1. Y4Au3Zn(110) surface (space group P4/mmm, No. 123), slab thickness = 12.6 Å: vdW-DF-cx density of states within about 0.2 eV of the Fermi energy 0.763 states/eV per atom
2. ordered Cd0.5Zn0.5Se0.75Te0.25 (space group Pm, No. 6): DFT (r2SCAN) lattice constant a 6.984 angstrom, lattice parameter b 4.242 angstrom, c-axis lattice parameter 7.338 angstrom
3. CaPdAuGa2 (space group P4/nmm, No. 129): HISS density of states within about 0.2 eV of the Fermi energy 0.355 states/eV per atom
4. LaCr2P2(101) surface (space group I4/mmm, No. 139), slab thickness = 10.7 Å: hybrid DFT (HSE06) (remark: doubtful) workfunction 4.23 eV
5. Ca8Ga2Si(100) surface (space group C2/m, No. 12), slab thickness = 8.5 Å: DFT (r2SCAN) surface energy γ 0.72 J/m2
6. SrCu2O3 (space group Cmmm), Br substituting for O (6-fold site), 1 in 18: DFT (r2SCAN) lattice constant a 3.988 angstrom, lattice parameter b 11.68 angstrom, c-axis lattice parameter 3.609 angstrom, average distance from the impurity site to the 2 nearest atoms 2.265 angstrom, relative change in volume per atom 6.184 %
7. Y2GeCl2 (space group R-3m, No. 166): SevenNet-0+D3(BJ) (machine-learned potential) Hill-averaged shear modulus G_H 10.35 GPa, E_VRH 28.46 GPa, elastic stiffness coefficient c11 66.67 GPa, elastic stiffness coefficient c12 37.59 GPa, elastic stiffness coefficient c13 27.88 GPa, elastic stiffness coefficient c33 40.29 GPa
8. Be2Ru (space group P63/mmc, No. 194): HSE03 calculated band gap E_g 0.00 eV [observed: Be2Ru (phase not stated): band gap = 0 eV (a metal, no gap)]
9. Nb2MoAl9 (space group C2/m, No. 12): DFT (r2SCAN) density of states within about 0.4 eV of the Fermi energy 0.184 states/eV per atom, spin polarization near the Fermi level 17.67 %, largest on-site spin moment 0.505 μ_B
10. La5YAs6 (space group C2/m), neutral As vacancy (site 2 of 2), 36-atom cell: DFT (LDA) density of states within about 0.4 eV of the Fermi energy 0.265 states/eV per atom
11. AlBN2 (space group R3m), neutral Al vacancy, 64-atom cell: DFT (LDA) (remark: doubtful: the run may have ended in a false, metastable or unconverged electronic or spin state) M_tot per cell 0.001 μ_B, largest on-site spin moment 0.000 μ_B
12. Ti2Rh (space group Cmcm, No. 63): DFT (PBEsol) V/N 14.9 Å^3/atom